According to r2SCAN+rVV10, PbGeBr4 (C2) has a minimum nearest-neighbour distance for Pb of 3.003 Å.